Computed values

Calculations on the bond-cleaving attack of F⁻ in water on the Zr–N bond of ZrF3-NHZr(OH)3 (a model cluster for an oxidized Zr nitride surface) (3 further explicit waters, etchant at 1 mol/L, a path on which the metal first binds the new group) with r2SCAN-D4/SMD//B3LYP-D4 (remark: this method missed its lab check; the metal has fewer neighbors than in many solids, so may react far more easily than its film; the metal may hold too few waters; ωB97M-V's barriers on metals are below measured ones; forms with a further bridge, which can be much lower, were left out) yield a decadic logarithm of the Eyring–Polanyi rate per bond in s⁻¹ at 25 °C with etchant at 1 mol dm⁻³ of 0.4.
With ωB97M-V/C-PCM//B3LYP-D4, we obtain for the cleavage of the Zn–O bond of the Zn(OH)(H2O)2–OGa(OH)2(H2O) cluster by H3PO4 in aqueous solution (model of In, Ga, Zn or Sn oxide, e.g. IGZO or ITO) (3 further explicit waters, etchant at 1 mol/L, a path on which the metal first binds the new group) (remark: this method missed its lab check; the change with temperature is unreliable; the metal has fewer neighbors than in many solids, so may react far more easily than its film; the metal may hold too few waters; ωB97M-V's barriers on metals are below measured ones; forms with a further bridge, which can be much lower, were left out) a decadic logarithm of the Eyring–Polanyi rate per bond in s⁻¹ at 80 °C with etchant at 1 mol dm⁻³ of 7.4 and a decadic logarithm of the Eyring–Polanyi rate per bond in s⁻¹ at 160 °C with etchant at 1 mol dm⁻³ of 8.1.
With ωB97M-V/C-PCM//B3LYP-D4, we obtain for Si-O bond breaking by OH⁻(aq) in SiO2 modeled as a SiF3-OSi(OH)3 cluster (2 further explicit waters, etchant at 1 mol/L, associative path) (remark: this method missed its lab check; the change with temperature is unreliable) a decadic logarithm of the Eyring–Polanyi rate per bond in s⁻¹ at 80 °C with etchant at 1 mol dm⁻³ of 1.3.
With ωB97M-V/C-PCM//B3LYP-D4, we obtain for the aqueous cleavage of the Si-H bond of SiH(CH3)2-H (a cluster model of hydrogen-rich SiC or SiCO) by HF (3 further explicit waters, etchant at 1 mol/L, direct path with no adduct) (remark: this method missed its lab check; the change with temperature is unreliable) a decadic logarithm of the Eyring–Polanyi rate per bond in s⁻¹ at 80 °C with etchant at 1 mol dm⁻³ of -5.7.
With r2SCAN-D4/SMD//B3LYP-D4, we obtain for NH4⁺-assisted Si–Ge cleavage by aqueous HF2⁻ in the SiH(GeH3)2-GeH3 model of SiGe (3 further explicit waters, etchant at 1 mol/L, its parts already together, associative path) (remark: this method missed its lab check; the change with temperature is unreliable; ωB97M-V's barriers for Ge and SiGe are far above those from measured etch rates) a log10(k_Eyring/s⁻¹) per bond at 80 °C with 1 mol/L pre-associated etchant of -3.1.
Calculations on the aqueous oxidation of the Ge-Si bond of Ge(OSiH3)(SiH3)2-SiH3 (a cluster model of SiGe under its native oxide) by H2O2 (3 further explicit waters, etchant at 1 mol/L, multistep oxidation) with PBE0-D3(BJ)/SMD//B3LYP-D4 (remark: this method missed its lab check; ωB97M-V's barriers for Ge and SiGe are far above those from measured etch rates) yield a decadic logarithm of the Eyring–Polanyi rate per bond in s⁻¹ at 25 °C with etchant at 1 mol dm⁻³ of -4.0.
Calculations on Si–N bond cleavage by H3PO4 together with H3O⁺ in the silicon nitride cluster model Si(NH2)3-NH2 in aqueous solution (3 further explicit waters, etchant at 1 mol/L, its parts already together, associative path) with ωB97M-V/C-PCM//B3LYP-D4 (remark: this method missed its lab check; the change with temperature is unreliable; ωB97M-V's Si-N barriers are far below those from measured etch rates) yield a log10(k_Eyring/s⁻¹) per bond at 80 °C with 1 mol/L pre-associated etchant of 2.1 and a log10(k_Eyring/s⁻¹) per bond at 160 °C with 1 mol/L pre-associated etchant of 4.0.
With LC-ωPBE-D3(BJ)/SMD//B3LYP-D4, we obtain for the aqueous cleavage of the Si-O bond of Si(OH)2-O in the ring Si(OH)2O(SiH2O) (a cluster model of strained SiO2) by HF with HCl (3 further explicit waters, etchant at 1 mol/L, its parts already together, associative path) (remark: this method missed its lab check; the change with temperature is unreliable) a log10(k_Eyring/s⁻¹) per bond at 80 °C with 1 mol/L pre-associated etchant of 6.7.
With r2SCAN-D4/SMD//B3LYP-D4, we obtain for the aqueous cleavage of the Sn-O bond of Sn(OH)3-OGa(OH)2(H2O) (a cluster model of an oxide of In, Ga, Zn or Sn, such as IGZO or ITO) by HCl (3 further explicit waters, etchant at 1 mol/L, its parts already together, a path on which the metal first binds the new group) (remark: this method missed its lab check; the metal has fewer neighbors than in many solids, so may react far more easily than its film; the metal may hold too few waters; ωB97M-V's barriers on metals are below measured ones; forms with a further bridge, which can be much lower, were left out) a log10(k_Eyring/s⁻¹) per bond at 25 °C with 1 mol/L pre-associated etchant of 3.9.
Calculations on the silicon nitride wet-etch step in which H2O cleaves the Si-N bond of the model cluster SiF3-NHSi(NH2)3 in aqueous solution (3 further explicit waters, in pure water, associative path) with LC-ωPBE-D3(BJ)/SMD//B3LYP-D4 (remark: this method missed its lab check; the change with temperature is unreliable; ωB97M-V's Si-N barriers are far below those from measured etch rates) yield a log10 of the Eyring rate constant per bond (s⁻¹) in pure water at 80 °C of 4.8 and a log10 of the Eyring rate constant per bond (s⁻¹) in pure water at 160 °C of 6.1.
With r2SCAN-D4/SMD//B3LYP-D4, we obtain for the aqueous Ge–O cleavage reaction between F⁻ and Ge(OH)3-OSiH3 (a molecular model of the oxide of SiGe) (4 further explicit waters, etchant at 1 mol/L, associative path) (remark: this method missed its lab check; the change with temperature is unreliable) a decadic logarithm of the Eyring–Polanyi rate per bond in s⁻¹ at 80 °C with etchant at 1 mol dm⁻³ of 5.0.
With PBE0-D3(BJ)/SMD//B3LYP-D4, we obtain for the aqueous cleavage of the Si-O bond of Si(CH3)F2-OSiH3 (a cluster model of a low-k organosilicate) by F⁻ (3 further explicit waters, etchant at 1 mol/L, associative path) (remark: this method missed its lab check; the change with temperature is unreliable; rough, as its top isn't a saddle) a decadic logarithm of the Eyring–Polanyi rate per bond in s⁻¹ at 80 °C with etchant at 1 mol dm⁻³ of 0.1.
With LC-ωPBE-D3(BJ)/SMD//B3LYP-D4, we obtain for the aqueous oxidation of the Si-Si bond of SiF3-SiF3 (a cluster model of silicon) by peracetic acid (3 further explicit waters, etchant at 1 mol/L, multistep oxidation) (remark: this method missed its lab check; the change with temperature is unreliable) a decadic logarithm of the Eyring–Polanyi rate per bond in s⁻¹ at 80 °C with etchant at 1 mol dm⁻³ of 7.3.
With ωB97M-V/C-PCM//B3LYP-D4, we obtain for the aqueous cleavage of the Si-O bond of SiF-O at a corner of the prism Si6O9, on the edge between its two triangles, whose other corners bear H (a cluster model of SiO2) by water (3 further explicit waters, in pure water, associative path) (remark: this method missed its lab check; the change with temperature is unreliable) a log10 of the Eyring rate constant per bond (s⁻¹) in pure water at 80 °C of 1.7 and a log10 of the Eyring rate constant per bond (s⁻¹) in pure water at 160 °C of 2.1.
With PBE0-D3(BJ)/SMD//B3LYP-D4, we obtain for the reaction of HF with Si(OH)3–Ge(SiH3)3 (model compound for SiGe) that cleaves the Si–Ge linkage in aqueous solution (3 further explicit waters, etchant at 1 mol/L, associative path) (remark: this method missed its lab check; the change with temperature is unreliable; ωB97M-V's barriers for Ge and SiGe are far above those from measured etch rates) a decadic logarithm of the Eyring–Polanyi rate per bond in s⁻¹ at 80 °C with etchant at 1 mol dm⁻³ of 2.9.
Calculations on the bond-cleaving attack of F⁻ in water on the Ta–N bond of TaO(OH)2-NHTaO(OH)2 (a model cluster for an oxidized Ta nitride surface) (3 further explicit waters, etchant at 1 mol/L, a path on which the metal first binds the new group) with r2SCAN-D4/SMD//B3LYP-D4 (remark: this method missed its lab check; the change with temperature is unreliable; the metal has fewer neighbors than in many solids, so may react far more easily than its film; the metal may hold too few waters; ωB97M-V's barriers on metals are below measured ones; forms with a further bridge, which can be much lower, were left out) yield a decadic logarithm of the Eyring–Polanyi rate per bond in s⁻¹ at 80 °C with etchant at 1 mol dm⁻³ of 7.6.